First-principles data

* C at the bcc Mo Σ5(001) twist boundary, solute coverage 1.01 atoms/nm²: DFT-r2SCAN (remark: this method missed its lab check) segregation energy from its most stable site in bulk Mo (negative if bound) (most stable site) -2.97 eV